Computed values

Task: estimate the r2SCAN result for La on Zr's site next to N on O's site in HfZrO4 [Pc] (polar orthorhombic phase, Hf and Zr in alternate (001) planes, charge +2, on the O site with 2 Hf at 2.04 to 2.13 Å and 1 Zr at 2.17 Å) (remark: such values missed their lab check, which had only other elements; the frozen core may make Hf's shifts 10 to 20% too large).
Answer: initial-state Hf 4f BE shift vs. pristine bulk (one atom at 2.5 Å from the defect center, lower-valued of 2 distinct environments there) -0.05 eV and Hf 4f BE(defective) − BE(pristine), initial state only, single atom, higher-valued of 2 kinds of site at 2.5 Å from the defect centre 0.25 eV